When Cu₂PdY₃ [P4/mmm] is calculated with r2SCAN, the small-sphere absorption in water over the 400–700 nm range is 31 μm²/μm³ and the small-sphere absorption in water over the 700–1350 nm range is 6.3 μm²/μm³.
When I₆K₃Pu [P2₁/c] is calculated with r²SCAN+U, the spontaneous magnetization is 0.13 T.
We ran HSE06 on LiFeInF6 [P42nm] and found that its largest unsigned sphere-projected magnetic moment among iron sites is 3.48 μB.
When RuP3O9 [P-1] is calculated with HSE06, the calculated band gap is 2.57 eV.